HfSeTe [P-6m2]; rev-vdW-DF2; D_calc 7.805 g/cc; avg. NN distance r_NN 2.799 Å; cell length a 3.743 Å; c lattice constant 13.51 Å; mean Hf-site bond distance (CN = 6) 2.799 Å
BaSrTiSnO6 [F-43m]; DFT (PBEsol); D_calc 6.226 g/cc; avg. NN distance r_NN 2.147 Å; cell length a 8.042 Å; mean Ti-site bond distance (CN = 6) 1.960 Å
ordered Hf0.5Zr0.5O [P321]; DFT (PBEsol); D_calc 10.13 g/cc; avg. NN distance r_NN 2.159 Å; cell length a 5.210 Å; c lattice constant 6.310 Å; mean distance between the Zr site and its first-shell neighbors 2.214 Å
MgAg2SiTe4 [I-4]; DFT (PBEsol); D_calc 5.322 g/cc; avg. NN distance r_NN 2.623 Å; cell length a 6.281 Å; c lattice constant 12.31 Å; mean distance between the Te site and its first-shell neighbors 2.541 Å
TaCoNi2Al2 [Amm2]; DFT (PBEsol); D_calc 9.040 g/cc; avg. NN distance r_NN 2.488 Å; cell length a 2.750 Å; b lattice parameter 4.301 Å; c lattice constant 12.77 Å; mean Ta-site bond distance (CN = 14) 2.727 Å
ordered In0.5Ga0.5As [P1]; DFT (PBE); D_calc 5.222 g/cc; avg. NN distance r_NN 2.537 Å; cell length a 5.972 Å; b lattice parameter 7.309 Å; c lattice constant 8.438 Å
fcc Co; DFT (PBE); D_calc 8.903 g/cc; avg. NN distance r_NN 2.496 Å; cell length a 3.530 Å; mean Co-site bond distance (CN = 12) 2.496 Å; vs measured: density 8.7 g/cm³ (β, 293 K), a = 3.54 Å (fcc, 298 K)
Sr2HfSnO6 [P4/mmm]; DFT (PBEsol); D_calc 6.927 g/cc; avg. NN distance r_NN 2.205 Å; cell length a 5.764 Å; c lattice constant 4.102 Å; mean Hf-site bond distance (CN = 6) 2.049 Å
HfAu2 [I4/mmm]; DFT (PBEsol); D_calc 17.74 g/cc; avg. NN distance r_NN 2.870 Å; cell length a 3.519 Å; c lattice constant 8.651 Å; mean Hf-site bond distance (CN = 10) 2.879 Å; vs measured: a = 3.527, c = 8.663 Å (MoSi2 type)
IrSi [P63mc]; DFT (PBEsol); D_calc 9.757 g/cc; avg. NN distance r_NN 2.300 Å; cell length a 3.765 Å; c lattice constant 6.108 Å; shortest interatomic distance involving Ir 2.300 Å; vs measured: IrSi (MnP type, Pnma): density 13.067 g/cm³ (X-ray density)
ordered MoS1.5Se0.5 [P3m1]; PBE+D3(BJ); D_calc 5.701 g/cc; avg. NN distance r_NN 2.421 Å; cell length a 3.179 Å; c lattice constant 12.22 Å; mean Mo-site bond distance (CN = 6) 2.431 Å
NaMn2InS4 [I-42m]; DFT (PBE); D_calc 3.278 g/cc; avg. NN distance r_NN 2.451 Å; cell length a 5.831 Å; c lattice constant 11.20 Å; mean S-site bond distance (CN = 4) 2.499 Å
B2NP [P3m1]; DFT (r2SCAN); D_calc 3.147 g/cc; avg. NN distance r_NN 1.697 Å; cell length a 2.890 Å; c lattice constant 4.857 Å; mean distance between the B site and its first-shell neighbors 1.706 Å
PbSi7C8 [P3m1]; DFT (LDA); D_calc 4.697 g/cc; avg. NN distance r_NN 1.889 Å; cell length a 3.138 Å; c lattice constant 20.72 Å; mean Pb-site bond distance (CN = 4) 2.147 Å
Cs6OBr4 [R-3c]; DFT (PBE); D_calc 3.748 g/cc; avg. NN distance r_NN 3.206 Å; cell length a 14.04 Å; c lattice constant 17.65 Å; mean distance between the Br site and its first-shell neighbors 3.808 Å
CaCuOSe [Pmmm]; DFT (PBEsol); D_calc 4.542 g/cc; avg. NN distance r_NN 2.272 Å; cell length a 3.902 Å; b lattice parameter 3.956 Å; c lattice constant 4.703 Å; mean Se-site bond distance (CN = 2) 2.351 Å
Sn2CdO3 [P4/nmm]; rev-vdW-DF2; D_calc 5.789 g/cc; avg. NN distance r_NN 2.244 Å; cell length a 4.000 Å; c lattice constant 14.26 Å; mean Cd-site bond distance (CN = 4) 2.186 Å
ordered IrPdSi1.5Ge0.5 [Pm]; DFT (PBE); D_calc 10.36 g/cc; avg. NN distance r_NN 2.426 Å; cell length a 5.510 Å; b lattice parameter 3.560 Å; c lattice constant 6.159 Å; β (conventional cell) 90.24 °
SnTiO4 [F-43m]; DFT (PBEsol); D_calc 2.402 g/cc; cell length a 8.607 Å; mean Sn-site bond distance (CN = 4) 1.930 Å
NbWCN [P3m1]; DFT (PBE); D_calc 11.62 g/cc; avg. NN distance r_NN 2.212 Å; cell length a 2.928 Å; c lattice constant 5.828 Å; mean W-site bond distance (CN = 6) 2.204 Å
ZrTi2VO8 [Cm]; DFT (r2SCAN); D_calc 4.026 g/cc; avg. NN distance r_NN 1.863 Å; cell length a 12.48 Å; b lattice parameter 3.803 Å; c lattice constant 6.652 Å; β (conventional cell) 107.0 °
SrPbZr2O6 [Pmm2]; DFT (r2SCAN); D_calc 6.565 g/cc; avg. NN distance r_NN 2.152 Å; cell length a 4.129 Å; b lattice parameter 8.298 Å; c lattice constant 4.232 Å; mean Sr-site bond distance (CN = 4) 2.721 Å
LiCuAl2 [P-3m1]; DFT (PBEsol); D_calc 2.779 g/cc; avg. NN distance r_NN 2.471 Å; cell length a 4.169 Å; c lattice constant 4.942 Å; mean Li-site bond distance (CN = 8) 2.924 Å
hcp Mg [P63/mmc]; DFT (PBE); D_calc 1.766 g/cc; avg. NN distance r_NN 3.162 Å; cell length a 3.209 Å; c lattice constant 5.124 Å; mean Mg-site bond distance (CN = 12) 3.185 Å; vs measured: density 1.74 g/cm³ (cast), a = 3.21 Å (hex)